Simulation summary

Crystal	Symmetry	Case	Functional	Remark	Result
WRu₂Ni₃Al₄	P4mm, tetragonal	+3% [110] uniaxial strain, lateral dimensions fixed	DFT-PBEsol	-	density of states within about 0.2 eV of the Fermi level 0.631 states/eV per atom; uniaxial stress, positive in tension 9.577 GPa
Ag7Al3	C2/m	+0.75% shear strain between [001] and [010]	DFT-PBEsol	doubtful	density of states within about 0.2 eV of the Fermi level 0.238 states/eV per atom
BiSbP₂Te₆	Cm, monoclinic	under biaxial strain of -4.5% in the (100) plane	DFT (LDA)	-	density of states within about 0.2 eV of the Fermi level 0.046 states/eV per atom
SrRhIrGe₂	I4̄m2, tetragonal	under biaxial strain of +0.5% in the (110) plane	hybrid DFT (HSE06)	-	density of states within about 0.2 eV of the Fermi level 0.193 states/eV per atom
Sr2MgHg3	Cm	-	hybrid DFT (HSE06)	-	density of states within about 0.2 eV of the Fermi level 0.562 states/eV per atom
Au₂Ag₂Sn	C2/c, monoclinic	-	DFT-PBEsol	-	density of states within about 0.2 eV of the Fermi level 0.276 states/eV per atom
HfNbS₄	C2/m, monoclinic	-	rev-vdW-DF2	-	density of states within about 0.2 eV of the Fermi level 0.402 states/eV per atom
In₂BNAs₂	Imm2, orthorhombic	-	OFR2	-	density of states within about 0.2 eV of the Fermi level 0.159 states/eV per atom
ZnAs₂ (zinc diarsenide)	P3̄m1, trigonal	-	DFT (LDA)	-	density of states within about 0.2 eV of the Fermi level 0.346 states/eV per atom; mean Fermi velocity 9.567 10⁵ m/s
inverse Heusler Mn₂FeGa	F4̄3m, cubic	-	hybrid DFT (HSE06)	doubtful	density of states within about 0.2 eV of the Fermi level 0.352 states/eV per atom; spin polarisation near the Fermi level 58.24 %; largest spin moment on one atom 3.772 μB
RuPt₃	P4/nmm, tetragonal	-	DFT-PBEsol	-	density of states within about 0.2 eV of the Fermi level 1.285 states/eV per atom
CdPbBiSb	I212121	-	DFT (LDA)	-	density of states within about 0.2 eV of the Fermi level 0.171 states/eV per atom
Ca₂LaInSi	I4mm, tetragonal	-	rVV10	-	density of states within about 0.2 eV of the Fermi level 1.038 states/eV per atom
Ru₇Rh₂Ni	P3m1, trigonal	-4.5% (0001) biaxial strain, out-of-plane dimension fixed	DFT-PBEsol	-	density of states within about 0.2 eV of the Fermi level 0.874 states/eV per atom; energy relative to the unstrained cell 150.2 meV/atom; mean in-plane stress, positive in tension -46.28 GPa
MnCo₂Pb	Fm3̄m, cubic	uniaxially strained by +0.75% along [001]	DFT-PBEsol	-	density of states within about 0.2 eV of the Fermi level 0.404 states/eV per atom; mean Fermi velocity 4.929 10⁵ m/s; largest spin moment on one atom 3.189 μB; energy relative to the unstrained cell 0.256 meV/atom; uniaxial stress, positive in tension 0.790 GPa
La₂LuNiAl₃Ge₂	Amm2, orthorhombic	+3% [010] uniaxial strain, lateral dimensions fixed	MS-PBEl	-	density of states within about 0.2 eV of the Fermi level 0.493 states/eV per atom